DFT results

Zr2TiPt2NiGe3 (Imm2) by HSE -> mixing enthalpy with respect to Imm2 Ti3Pt2NiGe3 and Imm2 Zr3Pt2NiGe3 16.26 meV per atom